DFT results

Crystal & System & Theory & Remark & Result \\
\hline
amorphous multicomponent oxide with In, Ga and Zn cations in a mole ratio of 10:1:1 & In atom (bonded to 6 O; 3.93 Å from the defect) at an O vacancy holding one H (charge +1; as H on metal; the missing O was bonded to 3 In and 1 Zn; nearest metals In at 2.1 Å, In at 2.2 Å, Zn at 2.4 Å, In at 2.8 Å and In at 3.4 Å) & HSE06 on r²SCAN geometries & such values missed their lab check, which had only other elements; a learned potential made the glass & quadrupole coupling C_Q of ¹¹⁵In -318 MHz \\
low-density a-InGaZnO4 model with ρ = 5.24 g·cm⁻³ & In atom (bonded to 5 O; 3.90 Å from the defect) at an O vacancy holding one H (charge +1; as H on metal; the missing O was bonded to 1 Ga and 2 Zn; nearest metals Ga at 1.6 Å, Zn at 2.0 Å, Zn at 2.1 Å, Zn at 3.4 Å and Ga at 3.6 Å) & HSE06 on r²SCAN geometries & such values missed their lab check, which had only other elements; a learned potential made the glass & quadrupole coupling C_Q of ¹¹⁵In -172 MHz \\
amorphous multicomponent oxide with In, Ga and Zn cations in a mole ratio of 3:1:1 & In atom (neighbours O at 2.07, 2.13, 2.17 and 2.40 Å; H at 1.82 Å; nearest metal Ga at 3.13 Å; 1.82 Å from the defect) at interstitial H (charge -1; as H on metal; nearest metals In at 1.8 Å, In at 2.2 Å, Ga at 2.6 Å, In at 2.8 Å and In at 3.4 Å) & HSE06 on r²SCAN geometries & such values missed their lab check, which had only other elements; a learned potential made the glass; usually not the lowest form at this charge; includes a lasting rearrangement of the glass & quadrupole coupling C_Q of ¹¹⁵In 370 MHz; field-gradient asymmetry η 0.55 \\
In2O3 in the amorphous phase & In atom (bonded to 5 O; 3.92 Å from the defect) at an O vacancy holding two H (charge +2; as one H on metal and a hydroxyl; the missing O was bonded to 4 In; nearest metals In at 2.0 Å, In at 2.1 Å, In at 2.7 Å, In at 2.8 Å and In at 3.8 Å) & r2SCAN & such values missed their lab check, which had only other elements; a learned potential made the glass & quadrupole coupling C_Q of ¹¹⁵In -253 MHz; field-gradient asymmetry η 0.85 \\
In-Ga-O in the amorphous phase (In:Ga at. ratio 1:1) & In atom (bonded to 5 O; to 6 O without the defect; 2.52 Å from the defect) at an O vacancy (charge +2; the missing O was bonded to 2 In and 1 Ga; nearest metals Ga at 2.5 Å, In at 2.5 Å, In at 2.6 Å, Ga at 2.7 Å and In at 3.4 Å) & HSE06 on r²SCAN geometries & such values missed their lab check, which had only other elements; a learned potential made the glass & quadrupole coupling C_Q of ¹¹⁵In 249 MHz \\
amorphous In-Ga-Zn oxide (In:Ga:Zn = 4:1:1) & In atom (bonded to 5 O; 3.70 Å from the defect) at interstitial H (charge -1; as a hydroxyl; nearest metals Ga at 2.5 Å, In at 2.6 Å, In at 2.7 Å, Ga at 2.8 Å and In at 3.1 Å) & r2SCAN & such values missed their lab check, which had only other elements; a learned potential made the glass; metals trap two of the electrons, and in HSE06 such forms are almost never as stable as charge +1; includes a lasting rearrangement of the glass & quadrupole coupling C_Q of ¹¹⁵In 363 MHz; field-gradient asymmetry η 0.82 \\
amorphous multicomponent oxide with In, Ga and Zn cations in a mole ratio of 5:1:3 & In atom (with a share of the trapped electrons; neighbours O at 2.15, 2.18, 2.18 and 2.23 Å; nearest metal Ga at 2.99 Å; 2.12 Å from the defect) at an O vacancy (charge 0; the missing O was bonded to 2 In, 1 Ga and 1 Zn; nearest metals Ga at 1.8 Å, In at 2.1 Å, In at 2.1 Å, Zn at 2.5 Å and Ga at 3.5 Å) & HSE06 on r²SCAN geometries & such values missed their lab check, which had only other elements; a learned potential made the glass & quadrupole coupling C_Q of ¹¹⁵In 250 MHz; field-gradient asymmetry η 0.36 \\
amorphous In-Ga-Zn oxide (In:Ga:Zn = 3:1:2) & In atom (bonded to 6 O; 3.94 Å from the defect) at interstitial H (charge -1; as a hydroxyl; nearest metals Zn at 2.3 Å, Ga at 2.4 Å, Zn at 2.7 Å, In at 2.8 Å and Ga at 2.8 Å) & HSE06 on r²SCAN geometries & such values missed their lab check, which had only other elements; a learned potential made the glass; it may ionize in a larger cell; metals trap two of the electrons, and in HSE06 such forms are almost never as stable as charge +1; includes a lasting rearrangement of the glass & quadrupole coupling C_Q of ¹¹⁵In -197 MHz \\
amorphous In-Zn oxide (In:Zn = 1:1) & In atom (bonded to 6 O; 3.35 Å from the defect) at an O vacancy holding one H (charge -1; as H on metal; the missing O was bonded to 2 In and 1 Zn; nearest metals In at 1.6 Å, In at 1.8 Å, Zn at 2.3 Å, In at 3.2 Å and In at 3.3 Å) & HSE06 on r²SCAN geometries & such values missed their lab check, which had only other elements; a learned potential made the glass; the structure isn't a minimum in HSE06; it may ionize in a larger cell; metals trap two of the electrons, and in HSE06 such forms are almost never as stable as charge +1 & quadrupole coupling C_Q of ¹¹⁵In -171 MHz \\
amorphous In-Ga-Zn oxide (In:Ga:Zn = 4:2:3) & In atom (with a share of the trapped electrons; neighbours O at 2.12, 2.15, 2.19, 2.36 and 2.42 Å; nearest metal Zn at 2.78 Å; 4.71 Å from the defect) at interstitial H (charge -1; as a hydroxyl; nearest metals Ga at 2.3 Å, Zn at 2.5 Å, Zn at 2.5 Å, Zn at 2.5 Å and Ga at 2.6 Å) & r2SCAN & such values missed their lab check, which had only other elements; a learned potential made the glass; it may ionize in a larger cell; metals trap two of the electrons, and in HSE06 such forms are almost never as stable as charge +1; the sign means little, as η is near 1 & quadrupole coupling C_Q of ¹¹⁵In -97 MHz; field-gradient asymmetry η 0.95 \\
In-Ga-O in the amorphous phase (In:Ga at. ratio 3:1) & In atom (bonded to 6 O; 3.38 Å from the defect) at interstitial H (charge -1; as H on metal; nearest metals Ga at 1.7 Å, In at 1.7 Å, Ga at 2.6 Å, In at 2.9 Å and In at 3.4 Å) & LAK on r²SCAN geometries & such values missed their lab check, which had only other elements; a learned potential made the glass; usually not the lowest form at this charge; includes a lasting rearrangement of the glass; the sign means little, as η is near 1 & quadrupole coupling C_Q of ¹¹⁵In -92 MHz \\
amorphous multicomponent oxide with In, Ga and Zn cations in a mole ratio of 2:1:2 & In atom (bonded to 5 O; 2.93 Å from the defect) at an O vacancy (charge 0; the missing O was bonded to 2 In and 2 Zn; nearest metals Zn at 1.8 Å, In at 1.9 Å, Zn at 2.2 Å, In at 2.5 Å and In at 2.9 Å) & HSE06 on r²SCAN geometries & such values missed their lab check, which had only other elements; a learned potential made the glass; it may ionize in a larger cell & quadrupole coupling C_Q of ¹¹⁵In 101 MHz \\
amorphous multicomponent oxide with In, Ga and Zn cations in a mole ratio of 1:2:1 & In atom (bonded to 5 O; 3.50 Å from the defect) at an O vacancy holding one H (charge -1; as H on metal; the missing O was bonded to 3 In and 1 Ga; nearest metals Ga at 2.3 Å, In at 2.3 Å, In at 2.4 Å, In at 2.5 Å and Zn at 3.1 Å) & HSE06 on r²SCAN geometries & such values missed their lab check, which had only other elements; a learned potential made the glass; it may ionize in a larger cell; metals trap two of the electrons, and in HSE06 such forms are almost never as stable as charge +1; includes a lasting rearrangement of the glass; the sign means little, as η is near 1 & quadrupole coupling C_Q of ¹¹⁵In 175 MHz \\
amorphous In-Zn oxide (In:Zn = 1:3) & In atom (with a share of the trapped electrons; neighbours O at 2.20, 2.25, 2.26, 2.27 and 2.38 Å; nearest metal Zn at 2.72 Å; 2.13 Å from the defect) at an O vacancy holding one H (charge -1; as H on metal; the missing O was bonded to 1 In and 3 Zn; nearest metals Zn at 1.5 Å, Zn at 2.0 Å, Zn at 2.1 Å, In at 2.1 Å and In at 3.5 Å) & LAK on r²SCAN geometries & such values missed their lab check, which had only other elements; a learned potential made the glass; it may ionize in a larger cell; metals trap two of the electrons, and in HSE06 such forms are almost never as stable as charge +1; the sign means little, as η is near 1 & quadrupole coupling C_Q of ¹¹⁵In 169 MHz; field-gradient asymmetry η 0.97 \\
amorphous multicomponent oxide with In, Ga and Zn cations in a mole ratio of 2:2:1 & In atom (bonded to 6 O at 2.07 to 2.44 Å), defect-free, melt-quenched sample 4 & LAK on r²SCAN geometries & such values missed their lab check, which had only other elements; a learned potential made the glass & quadrupole coupling C_Q of ¹¹⁵In 374 MHz \\
In-Zn-O in the amorphous phase (In:Zn at. ratio 2:1) & In atom (bonded to 5 O; 3.55 Å from the defect) at an O vacancy holding one H (charge +1; as H on metal; the missing O was bonded to 3 In; nearest metals In at 1.8 Å, In at 2.1 Å, In at 3.5 Å, In at 3.6 Å and In at 3.6 Å) & HSE06 on r²SCAN geometries & such values missed their lab check, which had only other elements; a learned potential made the glass; includes a lasting rearrangement of the glass; the sign means little, as η is near 1 & quadrupole coupling C_Q of ¹¹⁵In 185 MHz \\
amorphous multicomponent oxide with In, Ga and Zn cations in a mole ratio of 1:1:4 & In atom (bonded to 4 O at 2.01 to 2.10 Å), defect-free, melt-quenched sample 1 & r²SCAN with semicore states & such values missed their lab check, which had only other elements; a learned potential made the glass & quadrupole coupling C_Q of ¹¹⁵In -151 MHz \\
In-Ga-O in the amorphous phase (In:Ga at. ratio 1:2) & In atom (bonded to 5 O; to 6 O without the defect; 2.44 Å from the defect) at an O vacancy holding one H (charge +1; as H on metal; the missing O was bonded to 2 In and 1 Ga; nearest metals Ga at 1.9 Å, In at 2.2 Å, In at 2.4 Å, Ga at 3.0 Å and Ga at 3.4 Å) & LAK on r²SCAN geometries & such values missed their lab check, which had only other elements; a learned potential made the glass & quadrupole coupling C_Q of ¹¹⁵In -112 MHz \\
amorphous In-Ga oxide (In:Ga = 1:5) & In atom (bonded to 5 O; 2.83 Å from the defect) at interstitial H (charge -1; as H on metal; nearest metals Ga at 1.7 Å, In at 2.3 Å, Ga at 2.5 Å, In at 2.8 Å and In at 3.1 Å) & r2SCAN & such values missed their lab check, which had only other elements; a learned potential made the glass; usually not the lowest form at this charge & quadrupole coupling C_Q of ¹¹⁵In 320 MHz; field-gradient asymmetry η 0.29 \\
In-Zn-O in the amorphous phase (In:Zn at. ratio 1:2) & In atom (bonded to 6 O at 2.06 to 2.60 Å), defect-free, melt-quenched sample 1 & r²SCAN with semicore states & such values missed their lab check, which had only other elements; a learned potential made the glass & quadrupole coupling C_Q of ¹¹⁵In -328 MHz \\
amorphous multicomponent oxide with In, Ga and Zn cations in a mole ratio of 1:4:1 & In atom (with a share of the trapped electrons; neighbours O at 2.10, 2.14, 2.21 and 2.57 Å; nearest metal Ga at 2.67 Å; 1.56 Å from the defect) at an O vacancy holding one H (charge -1; as H on metal; the missing O was bonded to 1 In and 2 Ga; nearest metals Ga at 1.5 Å, In at 1.6 Å, Ga at 2.3 Å, Ga at 3.3 Å and Zn at 3.6 Å) & LAK on r²SCAN geometries & such values missed their lab check, which had only other elements; a learned potential made the glass; metals trap two of the electrons, and in HSE06 such forms are almost never as stable as charge +1 & quadrupole coupling C_Q of ¹¹⁵In -306 MHz; field-gradient asymmetry η 0.42 \\
amorphous multicomponent oxide with In, Ga and Zn cations in a mole ratio of 1:3:2 & In atom (bonded to 5 O at 2.06 to 2.31 Å), defect-free, melt-quenched sample 4 & HSE06 on r²SCAN geometries & such values missed their lab check, which had only other elements; a learned potential made the glass; the sign means little, as η is near 1 & quadrupole coupling C_Q of ¹¹⁵In -190 MHz \\
amorphous multicomponent oxide with In, Ga and Zn cations in a mole ratio of 2:1:1 & In atom (bonded to 6 O at 2.07 to 2.40 Å), defect-free, melt-quenched sample 7 & r²SCAN with semicore states & such values missed their lab check, which had only other elements; a learned potential made the glass & quadrupole coupling C_Q of ¹¹⁵In -228 MHz \\
amorphous multicomponent oxide with In, Ga and Zn cations in a mole ratio of 3:2:1 & In atom (bonded to 6 O; 2.61 Å from the defect) at interstitial H (charge +1; as a hydroxyl; nearest metals Zn at 2.4 Å, Ga at 2.5 Å, In at 2.6 Å, In at 2.9 Å and Ga at 3.0 Å) & HSE06 on r²SCAN geometries & such values missed their lab check, which had only other elements; a learned potential made the glass & quadrupole coupling C_Q of ¹¹⁵In -152 MHz \\